DFT results

Calculations on HfSc3N4 (Pm-3m) with r²SCAN yield a ρ_calc of 6.73 g/cc, an energy above the convex hull of competing phases of 8 meV atom⁻¹ and a Fermi-level density of states of 0.14 per eV per atom.
Calculations on ZnCdMgAs2 (I4_1/acd) with r2SCAN+rVV10 yield a ρ_calc of 5.09 g/cc, an energy above the convex hull of competing phases of 28 meV atom⁻¹ and a cohesive energy E_c of 2.56 eV/atom.
Calculations on Ba3P (P-31m) with r2SCAN+rVV10 yield a ρ_calc of 3.43 g/cc, an energy above the convex hull of competing phases of 63 meV atom⁻¹, a cohesive energy E_c of 3.29 eV/atom and a Fermi-level density of states of 1.01 per eV per atom.
With r2SCAN+rVV10, we obtain for Ga9Cd3Ag7Te20 (R3) a ρ_calc of 6.09 g/cc, an energy above the convex hull of competing phases of 42 meV atom⁻¹ and a cohesive energy E_c of 2.96 eV/atom.
Calculations on Be3Au4 (R3) with r²SCAN yield a ρ_calc of 13.49 g/cc, a cohesive energy E_c of 3.65 eV/atom and a Fermi-level density of states of 0.353 per eV per atom.
Calculations on TaMnBa2O6 (I4/mmm) with r2SCAN+U yield a ρ_calc of 7.48 g/cc and an energy above the convex hull of competing phases of 2 meV atom⁻¹.
With r2SCAN+U+rVV10, we obtain for Rb2WOF6 (Cm) a ρ_calc of 4.00 g/cc and an energy above the convex hull of competing phases of 7 meV atom⁻¹.
Calculations on NO2F (P-1) with r2SCAN+rVV10 yield a ρ_calc of 2.11 g/cc and a cohesive energy E_c of 3.35 eV/atom. In experiments on NO2F (solid), the density is 1.92 g/cm³.
With r²SCAN, we obtain for Pt6TiHf2Mg3 (I4/mmm) a ρ_calc of 13.80 g/cc, an energy above the convex hull of competing phases of 20 meV atom⁻¹, a cohesive energy E_c of 5.73 eV/atom and a Fermi-level density of states of 0.53 per eV per atom.
With r²SCAN, we obtain for PbTl2Rb2O6 (C2/m) a ρ_calc of 7.39 g/cc, an energy above the convex hull of competing phases of -8 meV atom⁻¹ and a cohesive energy E_c of 3.42 eV/atom.
Calculations on Bi12LaSr15Br4 (Im-3m) with r2SCAN+rVV10 yield a ρ_calc of 5.92 g/cc, a cohesive energy E_c of 3.44 eV/atom and a Fermi-level density of states of 0.608 per eV per atom.
With r²SCAN, we obtain for SrC6F (P6_3/mmc) a ρ_calc of 3.44 g/cc, an energy above the convex hull of competing phases of 22 meV atom⁻¹, a cohesive energy E_c of 6.85 eV/atom and a Fermi-level density of states of 0.17 per eV per atom.